Crystal & Case & Method & Remark & Result \\
\hline
wurtzite-type GaN with calcium substituted on 25% and zirconium on 25% of the cation sites & 0 GPa, Ga24Ca12Zr12N48 quasirandom supercell, single configuration & HSE06 on r2SCAN+rVV10 geometries & this method missed its lab check & calculated E_gap (counting any defect levels) 2.54 eV \\
Si-doped antipolar orthorhombic Pbca HfO2 with 3.12% of the cation sites occupied by Si & 0 GPa, Hf31SiO64 quasirandom supercell, single configuration & DFT (PBEsol) & not checked against measurements & calculated E_gap (counting any defect levels) 3.92 eV \\
Y-doped monoclinic Hf0.5Zr0.5O2 (P21/c) with 6.25% of cation sites doped, charge-compensating O vacancies on 1.56% of O sites and uncompensated O vacancies on a further 3.12% & 0 GPa, Hf15Zr15Y2O61 quasirandom supercell, single configuration & hybrid DFT (HSE06) & not checked against measurements; only r2SCAN+rVV10 found the lowest electronic state & calculated E_gap (counting any defect levels) 1.33 eV \\
an antiparallel bilayer of PtS2 in AbC AcB stacking & at +2% biaxial strain, sites lettered from the bottom, anions in capitals & rev-vdW-DF2 & not checked against measurements & calculated E_gap 0.94 eV \\